First-principles data

Calculations on Pt3Th (Pm-3m) with r²SCAN yield an enthalpy of formation of -1.12 eV/atom.